r²SCAN run on Li4ZnC2N2 in P-6m2, #187, element: C finished: average C 1s screening shift = -0.48 eV